Simulation summary

compound & symmetry & functional & result \\
\hline
Ni5ZnGa2 & I4/mmm & r2SCAN & ε$_{1}$ at 633 nm -6.3; imaginary part of the dielectric function at 633 nm 16 \\
C$_{14}$H$_{12}$N$_{2}$O$_{4}$Pb & P$\bar{1}$, #2 & HSE06 & calculated energy band gap 3.5 eV \\
C$_{12}$N$_{2}$Br$_{2}$F$_{8}$ & P2$_{1}$/c, #14 & HSE06 & calculated energy band gap 2.8 eV \\
Ti$_{2}$EuNaO$_{6}$ & Pmn2$_{1}$, #31 & r2SCAN & europium 5d occupation number per atom 1.1; DOS-weighted average of E − E$_{VBM}$ over occupied Eu 5d states -2.94 eV; europium 4f occupation number per atom 6.2; DOS-weighted average of E − E$_{VBM}$ over occupied Eu 4f states -0.90 eV; titanium 3d occupation number per atom 2.0; DOS-weighted average of E − E$_{VBM}$ over occupied Ti 3d states -3.25 eV \\
In$_{2}$Sr$_{5}$P$_{6}$ & Pbam, #55 & r2SCAN with spin–orbit coupling & energy separation of the spin-split valence bands 0.00 meV; VB spin-splitting coefficient α 0.00 eV Å; conduction-band spin splitting 0.00 meV; spin-splitting parameter α of the conduction band 0.00 eV Å \\
In$_{2}$EuSe$_{2}$S$_{2}$ & Cccm, #66 & HSE06 & calculated energy band gap 1.8 eV \\
MgRh3Al2 & P-3m1 & r2SCAN & imaginary dielectric function ε$_{2}$ (interband only) at 0.5 eV 18; imaginary dielectric function ε$_{2}$ (interband only) at 0.75 eV 18; imaginary dielectric function ε$_{2}$ (interband only) at 1 eV 19; imaginary dielectric function ε$_{2}$ (interband only) at 1.25 eV 21; imaginary dielectric function ε$_{2}$ (interband only) at 1.5 eV 22; imaginary dielectric function ε$_{2}$ (interband only) at 2 eV 17 \\
PuGd$_{3}$B$_{24}$ & P4/mmm, #123 & r2SCAN & ΔE$_{f}$ -0.5 eV per atom \\
ordered Mg$_{0.25}$Zn$_{0.75}$Al$_{3}$ & P4/mmm, #123 & r2SCAN & shear modulus 32.5 GPa; elastic modulus (E) 86.5 GPa; Poisson's ratio (μ) 0.33; D$_{calc}$ 3.51 g/cc; bulk modulus 85.2 GPa; elastic anisotropy (universal index) 0.15 \\
In$_{5}$Pt$_{2}$Y & Immm, #71 & r2SCAN & electric field gradient V$_{zz}$ at Y 14.5 ×10²¹ V/m²; asymmetry parameter of the electric field gradient at Y 0.15 \\
Cs$_{3}$SbS$_{3}$ & P2$_{1}$3, #198 & r2SCAN+rVV10 & ΔE$_{f}$ -1.2 eV per atom \\
TlMnNpSe3 & P21/m & r2SCAN+rVV10 shifted to the HSE06 gap & n$_{∞}$ 2.70; ε$_{∞}$ 7.29; index of refraction n for 589 nm light 2.79; Δn (long-wavelength limit) 0.300; Δn at 589 nm 1.070; E$_{onset}$ (direct absorption, α = 1/μm) 1.84 eV \\
HfCuRbTe$_{2}$Se & Cmcm, #63 & r2SCAN+rVV10 & nearest-neighbour Cu–Se distance 2.45 angstrom; nearest-neighbour Cu–Te distance 2.57 angstrom; nearest-neighbour Hf–Se distance 2.74 angstrom; nearest-neighbour Rb–Se distance 3.49 angstrom \\
BiAuSr & P6$_{3}$/mmc, #194 & r2SCAN+rVV10 & imaginary dielectric function ε$_{2}$ (interband only) at 0.5 eV 7.6; imaginary dielectric function ε$_{2}$ (interband only) at 0.75 eV 9.6; imaginary dielectric function ε$_{2}$ (interband only) at 1 eV 10; imaginary dielectric function ε$_{2}$ (interband only) at 1.25 eV 8.8; imaginary dielectric function ε$_{2}$ (interband only) at 1.5 eV 8.1; imaginary dielectric function ε$_{2}$ (interband only) at 2 eV 28 \\
CaAlCmO$_{4}$ & I4mm, #107 & r2SCAN & E(VB) − E(VB−1) in the spin channel of the valence-band maximum 0.04 eV \\
K4TlF5 & I4/m & r2SCAN shifted to the HSE06 gap & index of refraction at 589 nm for light polarized perpendicular to the c-axis 1.57; index of refraction along c at a wavelength of 589 nm 1.58 \\